CaAuBi (P6₃mc) / r²SCAN+rVV10 / density ρ 9.60 g/cm3 / E_hull (compound itself excluded from the hull) 39 meV atom⁻¹ / cohesive energy of the solid 3.59 eV per atom / N(E_F) 0.05 per eV per atom
Li2Cu3 (P-1) / r2SCAN / density ρ 5.16 g/cm3 / E_hull (compound itself excluded from the hull) 16 meV atom⁻¹ / cohesive energy of the solid 2.99 eV per atom / N(E_F) 0.30 per eV per atom
MnNi6As (P4/mmm) / r²SCAN+rVV10 / density ρ 9.02 g/cm3 / E_hull (compound itself excluded from the hull) 28 meV atom⁻¹ / cohesive energy of the solid 4.67 eV per atom / N(E_F) 0.55 per eV per atom
Ba₃PbCl₄F₄ (P4mm) / rev-vdW-DF2 / density ρ 5.17 g/cm3 / E_hull (compound itself excluded from the hull) 7 meV atom⁻¹
CuAl₂Se₄ (I4̄2m) / r²SCAN+rVV10 / density ρ 4.48 g/cm3 / E_hull (compound itself excluded from the hull) 40 meV atom⁻¹ / cohesive energy of the solid 3.94 eV per atom / N(E_F) 0.56 per eV per atom
HgSn₂As₂ (R3̄m) / r²SCAN+rVV10 / density ρ 7.70 g/cm3 / E_hull (compound itself excluded from the hull) 93 meV atom⁻¹ / cohesive energy of the solid 2.74 eV per atom / N(E_F) 0.29 per eV per atom
Ti₃Sb (Pm3̄n) / r2SCAN / density ρ 6.17 g/cm3 / cohesive energy of the solid 4.59 eV per atom / N(E_F) 0.636 per eV per atom
Li2Ni2C (P4/mmm) / r2SCAN / density ρ 4.33 g/cm3 / E_hull (compound itself excluded from the hull) 30 meV atom⁻¹ / cohesive energy of the solid 4.07 eV per atom / N(E_F) 0.37 per eV per atom
Pd7AuAs2 (I4/mmm) / r2SCAN / density ρ 11.17 g/cm3 / E_hull (compound itself excluded from the hull) 30 meV atom⁻¹ / cohesive energy of the solid 4.07 eV per atom / N(E_F) 0.51 per eV per atom
ScIrSb (Pnma) / r2SCAN / density ρ 10.24 g/cm3 / E_hull (compound itself excluded from the hull) 87 meV atom⁻¹ / cohesive energy of the solid 5.45 eV per atom / N(E_F) 0.42 per eV per atom
InAl₃P₄ (P4̄3m) / r2SCAN / density ρ 3.05 g/cm3 / E_hull (compound itself excluded from the hull) 12 meV atom⁻¹ / cohesive energy of the solid 3.98 eV per atom
Sc₅GeTe₄ (R3̄m) / r2SCAN / density ρ 5.41 g/cm3 / E_hull (compound itself excluded from the hull) 2 meV atom⁻¹ / cohesive energy of the solid 4.60 eV per atom / N(E_F) 0.48 per eV per atom
pseudobrookite-type MgTi₂O₅ / r2SCAN / density ρ 3.67 g/cm3 / E_hull (compound itself excluded from the hull) -2 meV atom⁻¹ / cohesive energy of the solid 6.43 eV per atom [lab value: density = 3.66 g/cm³ (theoretical full density)]
LiVF₃ (R3c) / r2SCAN / density ρ 3.53 g/cm3 / E_hull (compound itself excluded from the hull) 24 meV atom⁻¹ / cohesive energy of the solid 4.84 eV per atom
rock-salt InN (Fm3̄m) / r2SCAN / density ρ 8.48 g/cm3 / E_hull (compound itself excluded from the hull) 169 meV atom⁻¹ / cohesive energy of the solid 3.52 eV per atom [lab value: InN (P63mc): density = 6.8 g/cm³ (298 K); InN (wurtzite, P63mc): cohesive energy = 175 kcal/mol, or 3.79 eV per atom]
AuIn (Pm3̄m) / r2SCAN / density ρ 12.51 g/cm3 / E_hull (compound itself excluded from the hull) 179 meV atom⁻¹ / cohesive energy of the solid 3.01 eV per atom / N(E_F) 0.39 per eV per atom